Simulation summary

r²SCAN+D3(BJ) predicts that monoclinic Ga2Ba2O5 [C2/m] has a formation energy per atom of -2.5 eV per atom. DFT-PBEsol gives orthorhombic RuC2 [Immm] a formation energy per atom of 0.9 eV per atom.